Crystal & System & Method & Remark & Result \\
\hline
clean InAs(001) β2(2×4) & reaction CCl4(g) → CCl3* + Cl* (dissociative adsorption; CCl3 goes to the As atom and Cl to the In atom) at a threefold atom at the trench's edge and the dimer atom that it bears (bare In and bare As), 2.96 nm² slab cell & transition-state theory on r2SCAN+rVV10 & this method missed its lab check on barriers; its electronic state is in doubt & log10 r (r in s⁻¹ per free site), from the gas phase at 1 Torr and 400 °C 2.4; log10 r (r in s⁻¹ per free site), from the gas phase at 1 Torr and 550 °C 2.5; log10 r (r in s⁻¹ per free site), from the gas phase at 1 Torr and 700 °C 2.6; log10(k/s⁻¹) from the adsorbed state at 400 °C 9.4; log10(k/s⁻¹) from the adsorbed state at 550 °C 10.0; log10(k/s⁻¹) from the adsorbed state at 700 °C 10.5 \\
rutile-phase TiO2(110) without adsorbates & reaction H2 → H* + H* (dissociative adsorption), 1.15 nm² slab cell & transition-state theory on RPBE//r2SCAN+rVV10 & r2SCAN+rVV10 missed its lab check on barriers; sensitive to the slab's thickness & log10 r (r in s⁻¹ per free site), from the gas phase at 1 Torr and 100 °C -11.3; log10 r (r in s⁻¹ per free site), from the gas phase at 1 Torr and 200 °C -8.2; log10 r (r in s⁻¹ per free site), from the gas phase at 1 Torr and 300 °C -6.2; log10 r (r in s⁻¹ per free site), from the gas phase at 1 Torr and 400 °C -4.8 \\
H/Ge(111) at a coverage of one H on every top-layer Ge atom & etch step Cl2(g) → Cl (on a further Ge) + Cl (on a further Ge), with the surface's Ge-Ge and Ge-Ge parted, and Ge-H formed (the first reaction of Cl2 near the Ge-Ge back bond of (*Ge)2GeCl2; once the site has reacted with 1 HCl), periodic slab with a lateral area of 1.25 nm² & transition-state theory on rev-vdW-DF2//r2SCAN+rVV10 & r2SCAN+rVV10 missed its lab check on barriers; a lower path may exist; another bond may react more easily & log₁₀ of the barrier-crossing rate (s⁻¹ per free site) from the gas phase at 25 °C and 1 Torr 2.7; log₁₀ of the barrier-crossing rate (s⁻¹ per free site) from the gas phase at 250 °C and 1 Torr 2.9; log₁₀ of the barrier-crossing rate (s⁻¹ per free site) from the gas phase at 600 °C and 1 Torr 3.2; log10(k/s⁻¹) for barrier crossing from the adsorbed state at 25 °C 7.1; log10(k/s⁻¹) for barrier crossing from the adsorbed state at 250 °C 9.5; log10(k/s⁻¹) for barrier crossing from the adsorbed state at 600 °C 10.8 \\
F/Si(111) at a coverage of one F on every top-layer Si atom & etch step (*Si)2SiF2 + Br2(g) → (*Si)SiBrF2 + *SiBr (Br2 breaking the Si-Si back bond; once the site has reacted with 1 F2), periodic slab with a lateral area of 1.15 nm² & transition-state theory on r2SCAN+rVV10 & this method missed its lab check on barriers; a lower path may exist; an adsorbed atom starts beneath the surface & log₁₀ of the barrier-crossing rate (s⁻¹ per free site) from the gas phase at 25 °C and 1 Torr -5.7; log₁₀ of the barrier-crossing rate (s⁻¹ per free site) from the gas phase at 250 °C and 1 Torr -2.3; log₁₀ of the barrier-crossing rate (s⁻¹ per free site) from the gas phase at 600 °C and 1 Torr -0.4; log10(k/s⁻¹) for barrier crossing from the adsorbed state at 25 °C 1.4; log10(k/s⁻¹) for barrier crossing from the adsorbed state at 250 °C 6.0 \\